Computed values

An O atom (bonded to 1 H at 0.97 Å and 2 Al at 1.83 to 1.90 Å; bonded to the added H; 1.7 Å into the amorphous Al2O3 from the interface) at W on In's site with added H (charge +4; at the interface) in a stack of amorphous Al2O3 on bixbyite In2O3(001) was studied in r2SCAN ΔSCF on HSE06 geometries (remark: atoms' shifts narrowly missed their lab check; one small model of the interface; includes a wider rearrangement of the stack), where its defect-induced shift in the O 1s binding energy of the same atom equals 3.30 eV.